Zr5Co2Pd2 [Cmce] was studied in DFT (r2SCAN), where its average volume per atom equals 18 A^3/atom.

Within r²SCAN+rVV10, LaTh4Se5 [C2/m] is found to have an average volume per atom of 26 A^3/atom.

Li2AgPuCl8 [P-1] was studied in r²SCAN+rVV10, where its average volume per atom equals 24 A^3/atom.

La6Pt2Rh [#14] was studied in DFT (r2SCAN), where its average volume per atom equals 31 A^3/atom.

AcCd5 [#191] was studied in DFT (r2SCAN), where its average volume per atom equals 25 A^3/atom.

Within DFT (r2SCAN), SrCaSi4 [I-4m2] is found to have an average volume per atom of 22 A^3/atom.

CsLiO3Ti [#63] was studied in DFT (r2SCAN), where its average volume per atom equals 17 A^3/atom.

BiCl6Sc [#5] was studied in r²SCAN+rVV10, where its average volume per atom equals 28 A^3/atom.